Simulation summary

Cd1 Cr2 S3 Se1 [Imm2, #44]; HSE; crystal density: 4.60 g/cc; ΔE vs. competing phases: 8 meV/atom
strontium orthoborate [R-3c, #167]; r²SCAN; crystal density: 4.26 g/cc; energy of cohesion: 6.26 eV atom⁻¹
Au1 Ni1 Sn1 [Pnma, #62]; r²SCAN; crystal density: 11.79 g/cc; ΔE vs. competing phases: 6 meV/atom; energy of cohesion: 3.93 eV atom⁻¹; Fermi-level density of states: 0.43 per eV per atom
dicalcium manganate [I4/mmm, #139]; r²SCAN; crystal density: 4.12 g/cc; ΔE vs. competing phases: 6 meV/atom; energy of cohesion: 5.49 eV atom⁻¹ [lab value: density 4.067 g/cm³ (K2NiF4 type, powder, 298 K, from measured lattice constants, X-ray density)]
ordered CdTe0.2Se0.8 [I-4m2, #119]; r²SCAN; crystal density: 5.56 g/cc; ΔE vs. competing phases: 9 meV/atom; energy of cohesion: 2.49 eV atom⁻¹
Cr8 Cu3 Ni1 S16 [R3m, #160]; r²SCAN; crystal density: 4.12 g/cc; ΔE vs. competing phases: 2 meV/atom; energy of cohesion: 4.16 eV atom⁻¹; Fermi-level density of states: 0.36 per eV per atom
antiperovskite Ca3GeN; r²SCAN; crystal density: 3.12 g/cc; ΔE vs. competing phases: -2 meV/atom; energy of cohesion: 3.85 eV atom⁻¹; Fermi-level density of states: 0.59 per eV per atom
trigonal potassium lithium sulphate; r²SCAN+rVV10; crystal density: 2.45 g/cc; ΔE vs. competing phases: -4 meV/atom; energy of cohesion: 4.52 eV atom⁻¹ [lab value: KLiSO4 (P63): density 2.393 g/cm³ (293 K)]